r2SCAN meta-GGA run on orthorhombic IrNiTa [No. 62] finished: net magnetic moment μ = 0.00 μ_B/atom
HSE06 hybrid DFT run on tetragonal In2GeSe [No. 122] finished: net magnetic moment μ = 0.00 μ_B/atom
r2SCAN meta-GGA run on hexagonal Al2Be3Cu [No. 194] finished: net magnetic moment μ = 0.00 μ_B/atom
r2SCAN meta-GGA run on trigonal Sc3Ca4N5 [No. 164] finished: net magnetic moment μ = 0.00 μ_B/atom